Simulation summary

bare W(110), reaction N2H4 → NHNH2* + H* (dissociative adsorption), 1.13 nm² cell
functional: r2SCAN+rVV10
q_Bader of the reacting W atom at the TS: -0.01 e
q_Bader of the reacting N atom at the TS: -0.80 e
q_Bader of the reacting H atom at the TS: 0.08 e